Calculated properties

HgZnO2 [I-42d] / r2SCAN with spin-orbit coupling / E_inv (r2SCAN, negative for inverted bands): -0.77 eV
GaGeSe [P-3m1] / r2SCAN with spin-orbit coupling / E_inv (r2SCAN, negative for inverted bands): 0.36 eV
AcAs [Fm-3m] / r2SCAN with spin-orbit coupling / E_inv (r2SCAN, negative for inverted bands): 0.26 eV